Task: estimate the DFT-LDA result for rhombohedral H2TaNbO6 (R3).
Answer: calculated minimum direct band gap 2.899 eV

Task: estimate the PBE+D3(BJ) result for trigonal MoReS3Te (P3m1) (at a pressure of 1 GPa).
Answer: lattice constant a 3.271 Å, c-axis length 12.08 Å, density ρ 7.507 g/cc, mean nearest-neighbor separation 2.448 Å, shortest Mo–neighbor distance in the first coordination shell 2.404 Å and d_max from Mo to its first coordination shell 2.705 Å